Simulation summary

formula  case  functional  remark  result
α-cristobalite SiO2(101) with 4.9 Cl per nm²  etch step (*O)SiCl3 + Cl2(g) → *OCl + SiCl4(g) (Cl2 breaking the last Si-O back bond; once the site has reacted with 2 HCl), 1.63 nm² cell  RPBE//r²SCAN+rVV10  not checked against measurements  E_ads of the reactant (negative if bound) 0.13 eV; relative energy of the separated products (separated reactants = 0) 0.58 eV; energy of the adsorbed products relative to the separated reactants 0.71 eV; E_des of the gaseous product -0.13 eV
HfO2(-111) (monoclinic, hydroxylated, 2.3 terminal OH + 2.3 bridging OH + 2.3 H2O per nm²)  surface O atom (bonded to 2 H and Hf; donating an H bond to O; 0.2 Å below the adsorbate-free surface's top heavy atom) beside intact adsorbed MoO2Cl2, coverage 0.76 per nm²  r²SCAN+rVV10  a bond of the surface opens  distance from O to its nearest bonded H neighbour 0.96 Å; d_max(O–H) 1.01 Å; d(O–Hf) 2.24 Å; H-to-acceptor separation in the H bond donated to oxygen 1.59 Å